Computed values

Within HSE06, the N_O–Ti_Mg complex in MgO (Fm-3m) (charge +2, spin 1/2, about C2v symmetry, nucleus: O with 6 Mg at 2.09 to 2.16 Å, 2.91 Å from the atom with the most spin, mean of 2 alike) is found to have a net p spin on the atom (in its PAW sphere) of 0.048 electrons.
The Nb_Hf–Si_Hf complex in monoclinic HfO2 (charge -2, spin 1/2, about C1 symmetry, nucleus: O with 1 Si at 1.70 Å and 2 Hf at 2.11 to 2.15 Å, 4.55 Å from the atom with the most spin) was studied in HSE06 (remark: may be spin-contaminated), where its net p spin on the atom (in its PAW sphere) equals -0.032 electrons.
Within HSE06, a Tc_Zr center in monoclinic ZrO2 (P21/c) (charge 0, spin 3/2, about C1 symmetry, nucleus: O with 1 Tc at 2.12 Å and 3 Zr at 2.16 to 2.29 Å, 2.12 Å from the atom with the most spin) is found to have a net p spin on the atom (in its PAW sphere) of 0.027 electrons.
Within HSE06, C on Al's site next to Hf on Al's site in alpha-Al2O3 (R-3c) (charge +1, spin 1/2, about C3 symmetry, nucleus: O with 2 Al at 1.77 to 1.80 Å and 1 Hf at 1.99 Å, 2.65 Å from the atom with the most spin, mean of 3 alike) (remark: this charge is never the stable one) is found to have a net p spin on the atom (in its PAW sphere) of 0.012 electrons.
Within HSE06, the Al_Zr–Ta_Hf complex in ordered Hf0.5Zr0.5O2 (Pc) (polar orthorhombic phase, Hf and Zr in alternate (001) planes, charge +1, spin 1/2, about C1 symmetry, nucleus: O with 1 Al at 1.98 Å, 1 Zr at 2.04 Å and 1 Hf at 2.15 Å, 2.43 Å from the atom with the most spin) (remark: a lower, rearranged state exists) is found to have a net p spin on the atom (in its PAW sphere) of 0.105 electrons.